{"compound": "Mo3S7SeV", "space_group": "No. 8", "system": "uniaxially strained by -2% along [001]", "method": "HSE06+D3(BJ)", "density of states within about 0.4 eV of the Fermi energy [states/eV per atom]": 0.196, "elastic strain energy [meV atom⁻¹]": 5.108, "applied uniaxial stress (σ > 0 for tension) [GPa]": -4.923}
{"compound": "Nb11Ta", "space_group": "No. 71", "system": "biaxially strained by +0.5% in the (010) plane", "method": "r2SCAN", "density of states within about 0.4 eV of the Fermi energy [states/eV per atom]": 1.391, "elastic strain energy [meV atom⁻¹]": 0.331, "avg. in-plane stress (+ = tension) [GPa]": 0.681}
{"compound": "C4H10N4O2", "space_group": "No. 2", "system": "external pressure of 1 GPa", "method": "HSE06+D3", "remark": "doubtful: the cells may differ in a second way, such as a distortion that only some of them made, so their differences needn't come from the stated change", "me* [m₀]": 1.75}
{"compound": "GeHf2O8Sn", "space_group": "No. 119", "system": "[110], [001] shear strain component = +2.25%", "method": "PBEsol", "me* [m₀]": 0.41}